r2SCAN gives Cu<sub>2</sub>CdSn<sub>3</sub>S<sub>8</sub> in R-3m, no. 166 a distance to the next valence band of 0.00 eV.
r2SCAN gives triclinic CaGe<sub>2</sub>O<sub>5</sub> a distance to the next valence band of 0.17 eV.
r²SCAN+rVV10 gives AgIBr<sub>2</sub> in C2/m, no. 12 a distance to the next valence band of 0.44 eV.
r²SCAN+rVV10 gives Ag<sub>2</sub>CdSnSe<sub>3</sub>S in Cm, no. 8 a distance to the next valence band of 0.00 eV.
r²SCAN+rVV10 predicts that RbHoCdBr<sub>6</sub> in P-31c, no. 163 has a distance to the next valence band of 0.00 eV.
r2SCAN predicts that Li<sub>2</sub>ZnGeO<sub>4</sub> in Pmn2<sub>1</sub>, no. 31 has a distance to the next valence band of 0.00 eV.
r²SCAN+rVV10 predicts that Mg4Te3S in Pmn21 has a distance to the next valence band of 0.00 eV.
r²SCAN+rVV10 predicts that Rb<sub>3</sub>BAs<sub>2</sub> in C2/c, no. 15 has a distance to the next valence band of 0.00 eV.